[HSE06-D3(BJ)//r2SCAN+rVV10] methylated amorphous SiO2 (a model of SiOCH), with 2.8 Si-CH3 and 1.4 OH per nm², inhibitor layer of benzotriazole (bound by benzotriazole + OH* → C6H4N3* + H2O), 1.45 nm² cell (remark: r2SCAN+rVV10 missed its lab check on layers' densities and losses; another form might fill its gaps; one patch of a glass that a learned potential made; the full layer is unfavourable at 200 °C and 100 Pa; the slab may have a lower form; this layer may not form): saturation coverage (until sites run out or further molecules gain over 0.5 eV less than the first) = 0.7 molecules per nm²
[RPBE//r2SCAN+rVV10] clean (110) surface of tungsten, inhibitor layer of thiophene (bound by thiophene → C4H4S*), 1.48 nm² cell (remark: r2SCAN+rVV10 missed its lab check on layers' densities and losses): saturation coverage (until sites run out or further molecules gain over 2.0 eV less than the first) = 2.7 molecules per nm²
[r2SCAN+rVV10] clean (111) surface of copper, inhibitor layer of methoxytrimethylsilane (bound by SiMe3(OMe) → SiC4H11O* + ½ H2), 1.48 nm² cell (remark: this method missed its lab check on layers' densities and losses; the full layer is bonded otherwise than a lone molecule; the full layer is unfavourable at 200 °C and 100 Pa; this layer may not form): saturation coverage (until sites run out or further molecules gain over 0.5 eV less than the first) = 2.7 molecules per nm²
[optB88-vdW//r2SCAN+rVV10] a-Al2O3 slab with 7.2 surface OH per nm², inhibitor layer of iodoethane (bound by EtI + H* → C2H5* + HI), 1.11 nm² cell (remark: r2SCAN+rVV10 missed its lab check on layers' densities and losses; one patch of a glass that a learned potential made; the full layer is unfavourable at 200 °C and 100 Pa; the slab has a lower form): saturation coverage (until sites run out or further molecules gain over 0.6 eV less than the first) = 4.5 molecules per nm²
[optB88-vdW//r2SCAN+rVV10] clean (0001) surface of ruthenium, inhibitor layer of diethyl disulfide (bound by Et2S2 → 2 C2H5S*), 1.57 nm² cell (remark: r2SCAN+rVV10 missed its lab check on layers' densities and losses): saturation coverage (until sites run out or further molecules gain over 2.2 eV less than the first) = 2.5 molecules per nm²
[optB88-vdW//r2SCAN+rVV10] amorphous HfO2 with 6.7 OH per nm², inhibitor layer of 1,2-ethanedithiol (bound by ethanedithiol + OH* → C2H5S2* + H2O), 1.19 nm² cell (remark: r2SCAN+rVV10 missed its lab check on layers' densities and losses; one patch of a glass that a learned potential made; the full layer is unfavourable at 200 °C and 100 Pa): saturation coverage (until sites run out or further molecules gain over 0.7 eV less than the first) = 3.3 molecules per nm²
[optB88-vdW//r2SCAN+rVV10] bare TiN(100), inhibitor layer of benzotriazole (bound by benzotriazole → C6H4N3* + ½ H2), 1.78 nm² cell (remark: r2SCAN+rVV10 missed its lab check on layers' densities and losses; its electronic state is in doubt): saturation coverage (until sites run out or further molecules gain over 1.3 eV less than the first) = 5.0 molecules per nm²
[optB88-vdW//r2SCAN+rVV10] clean (110) surface of molybdenum, inhibitor layer of trimethylamine (bound by NMe3 → C3H8N* + ½ H2), 1.54 nm² cell (remark: r2SCAN+rVV10 missed its lab check on layers' densities and losses; its electronic state is in doubt): saturation coverage (until sites run out or further molecules gain over 1.1 eV less than the first) = 3.3 molecules per nm²
[optB88-vdW//r2SCAN+rVV10] amorphous Si3N4 with 4.3 NH2 and 4.3 NH per nm², inhibitor layer of CF3COOH (bound by CF3COOH + NH2* → C2O2F3* + NH3), 1.16 nm² cell (remark: r2SCAN+rVV10 missed its lab check on layers' densities and losses; one patch of a glass that a learned potential made; the slab has a lower form): saturation coverage (until sites run out or further molecules gain over 0.7 eV less than the first) = 3.4 molecules per nm²